Computed values

Formula  Space group  Method  Result
Ga₇Pt₃  No. 229  r2SCAN  theoretical density 10.48 g/cc; formation energy with respect to competing phases 9 meV per atom; cohesive energy of the solid 4.24 eV atom⁻¹; D(E_F) 0.23 per eV per atom
RhCr₇Nd₈O₂₄  No. 2  r2SCAN+U  theoretical density 7.15 g/cc; formation energy with respect to competing phases 5 meV per atom
ScGdGe₂O₇  No. 5  r2SCAN  theoretical density 5.24 g/cc; formation energy with respect to competing phases 3 meV per atom; cohesive energy of the solid 6.02 eV atom⁻¹
Ag₂BaGe₂  No. 139  r2SCAN  theoretical density 7.17 g/cc; formation energy with respect to competing phases 17 meV per atom; D(E_F) 0.35 per eV per atom